First-principles data

1. TiTa5Al2 [P-4m2]: PBEsol volume 16.9 A^3/atom
2. O [I4/mmm], at 6 GPa: r2SCAN+D3(BJ) volume 9.2 A^3/atom
3. BiPu4Sb3 [Pm-3m, No. 221]: PET-OMat-S (machine-learned potential) volume 31.3 A^3/atom
4. Fr2NaLiSe2 [P-4m2], -3% uniaxial strain along [100]: r²SCAN volume 32.4 A^3/atom